| formula | symmetry | system | theory | result |
|---|---|---|---|---|
| GaNiTa | P6̄2m | (0001) plane strained biaxially by -2% | TM | density of states within about 0.2 eV of the Fermi level 0.403 states/eV per atom |
| AsO₄P | I4₁/a | external pressure of 6 GPa | r²SCAN | calculated band gap 3.66 eV |